DFT results

formula; space group; system; functional; remark; result
AuInS2; R-3m; -; DFT-LDA; -; effective mass of electrons 0.19 mₑ
N1 V2 Zr1; P4/nmm; -; DFT (PBEsol); -; "elastic stiffness c33 363.5 GPa; elastic stiffness c44 32.48 GPa; Poisson's ratio (Hill) 0.351; longitudinal wave speed c_L in a polycrystal 6.851 km/s; shear sound speed (polycrystalline) 3.281 km/s; θ_D from the mean sound velocity 470.2 K"
Al2 Ti5; C2/m; -; HISS; -; atomic volume 16.4 Å3/atom
Ru2Pt; I4/mmm; -; r²SCAN+SOC; -; "mean density of states in a window of roughly ±0.2 eV centred on E_F 0.862 states/eV per atom; average v_F 5.315 10⁵ m/s"
CsZn4BiAs2; P4/mmm; +2% uniaxial strain along [001], other dimensions held; HISS; doubtful; calculated E_g^dir 0.385 eV
Ba1 Cu1 Se3 Y1; Cmcm; -; HSE06 hybrid DFT; -; "lattice parameter a 4.176 angstrom; lattice parameter b 14.03 angstrom; c-axis length 10.64 angstrom; D_calc 5.612 g/cm³; average nearest-neighbor distance 2.669 angstrom"
Hg2 Mg1 S5 Se1 Zn3; Cm; -; r2SCAN meta-GGA; -; atomic volume 22.5 Å3/atom
ordered Cd0.75Zn0.25Se0.25Te0.75; R3m; -; HSE06 hybrid DFT; -; calculated E_g^dir 1.298 eV